First-principles data

nickel monoaluminide in Pm3̄m, vacancy-mediated silicon diffusion, starting from Si on Ni's site and a vacancy of Ni, whose lowest pair has Si moved to Al's site, rich limits set by the pure elements or spontaneous vacancies, ignoring other compounds by PBEsol on r2SCAN geometries (remark: the same calculation in r2SCAN missed its lab check; an upper bound; diffusion in real samples may be far faster) → diffusion activation energy at the equilibrium vacancy concentration under Ni-rich conditions 3.01 eV, diffusion activation energy at the equilibrium vacancy concentration under Al-rich conditions 1.90 eV
copper in Fm3̄m, vacancy-mediated bismuth diffusion, on Cu's site, paired with a vacancy of Cu by PBEsol on r2SCAN geometries (remark: the same calculation in r2SCAN missed its lab check on differences between solutes) → Ea for diffusion, equilibrium cv 1.53 eV, extrinsic diffusion activation energy (fixed vacancy concentration) 0.28 eV
AlOs in Pm3̄m, vacancy-mediated zinc diffusion, on Al's site, paired with a vacancy of Al, rich limits set by the pure elements or spontaneous vacancies, ignoring other compounds by RPBE on r2SCAN geometries (remark: the same calculation in r2SCAN missed its lab check; an upper bound; diffusion in real samples may be far faster) → diffusion activation energy at the equilibrium vacancy concentration under Os-rich conditions 5.44 eV, diffusion activation energy at the equilibrium vacancy concentration under Al-rich conditions 6.16 eV
aluminum in Fm3̄m, vacancy-mediated nickel diffusion, on Al's site, paired with a vacancy of Al by RPBE on r2SCAN geometries (remark: the same calculation in r2SCAN missed its lab check on differences between solutes) → Ea for diffusion, equilibrium cv 1.41 eV, extrinsic diffusion activation energy (fixed vacancy concentration) 0.87 eV
niobium trialuminide in I4/mmm, vacancy-mediated yttrium diffusion, on Al's site, paired with a vacancy of Al, rich limits set by the pure elements or spontaneous vacancies, ignoring other compounds by optB86b-vdW on r2SCAN geometries (remark: the same calculation in r2SCAN missed its lab check; diffusion in real samples may be far faster) → diffusion activation energy at the equilibrium vacancy concentration under Nb-rich conditions 2.92 eV, diffusion activation energy at the equilibrium vacancy concentration under Al-rich conditions 3.48 eV
TiSi2 in Cmcm, Bi migration by the vacancy mechanism, on Si's site, paired with a vacancy of Si, axes a < c < b, rich limits set by the pure elements or spontaneous vacancies, ignoring other compounds by PBEsol on r2SCAN geometries (remark: the same calculation in r2SCAN missed its lab check; diffusion in real samples may be far faster) → diffusion activation energy at the equilibrium vacancy concentration under Ti-rich conditions 0.31 eV, diffusion activation energy at the equilibrium vacancy concentration under Si-rich conditions 1.32 eV
hafnium monocarbide in Fm3̄m, vacancy-mediated tungsten diffusion, on Hf's site, paired with a vacancy of Hf, rich limits set by the pure elements or spontaneous vacancies, ignoring other compounds by optB86b-vdW on r2SCAN geometries (remark: the same calculation in r2SCAN missed its lab check; a lower path may be missing; diffusion in real samples may be far faster) → diffusion activation energy at the equilibrium vacancy concentration under Hf-rich conditions 13.74 eV, diffusion activation energy at the equilibrium vacancy concentration under C-rich conditions 12.32 eV
niobium disilicide in P6₂22, vacancy-mediated osmium diffusion, on Nb's site, paired with a vacancy of Nb, rich limits set by the pure elements or spontaneous vacancies, ignoring other compounds by RPBE on r2SCAN geometries (remark: the same calculation in r2SCAN missed its lab check; an upper bound; diffusion in real samples may be far faster) → diffusion activation energy at the equilibrium vacancy concentration under Nb-rich conditions 8.13 eV, diffusion activation energy at the equilibrium vacancy concentration under Si-rich conditions 6.55 eV
Al₃Ni₂ in P3̄m1, vacancy-mediated gold diffusion, on Ni's site, paired with a vacancy of Ni, rich limits set by the pure elements or spontaneous vacancies, ignoring other compounds by RPBE on r2SCAN geometries (remark: the same calculation in r2SCAN missed its lab check; the whole cell distorts, so it may depend on the cell's size; an upper bound; diffusion in real samples may be far faster) → diffusion activation energy at the equilibrium vacancy concentration under Ni-rich conditions 4.34 eV, diffusion activation energy at the equilibrium vacancy concentration under Al-rich conditions 2.85 eV
palladium silicide in P6̄2m, vacancy-mediated lithium diffusion, on Pd's site, paired with a vacancy of Pd, rich limits set by the pure elements or spontaneous vacancies, ignoring other compounds by optB86b-vdW on r2SCAN geometries (remark: the same calculation in r2SCAN missed its lab check; the whole cell distorts, so it may depend on the cell's size; diffusion in real samples may be far faster) → diffusion activation energy at the equilibrium vacancy concentration under Pd-rich conditions 2.84 eV, diffusion activation energy at the equilibrium vacancy concentration under Si-rich conditions 1.83 eV
rhodium aluminide in Pm3̄m, vacancy-mediated silicon diffusion, starting from Si on Rh's site and a vacancy of Rh, whose lowest pair has Si moved to Al's site, rich limits set by the pure elements or spontaneous vacancies, ignoring other compounds by PBEsol on r2SCAN geometries (remark: the same calculation in r2SCAN missed its lab check; an upper bound; diffusion in real samples may be far faster) → diffusion activation energy at the equilibrium vacancy concentration under Rh-rich conditions 4.71 eV, diffusion activation energy at the equilibrium vacancy concentration under Al-rich conditions 2.77 eV
Ni3Si in Pm-3m, Li migration by the vacancy mechanism, on Ni's site, paired with a vacancy of Ni, rich limits set by the pure elements or spontaneous vacancies, ignoring other compounds by optB86b-vdW on r2SCAN geometries (remark: the same calculation in r2SCAN missed its lab check; an upper bound; diffusion in real samples may be far faster) → diffusion activation energy at the equilibrium vacancy concentration under Ni-rich conditions 2.43 eV, diffusion activation energy at the equilibrium vacancy concentration under Si-rich conditions 1.83 eV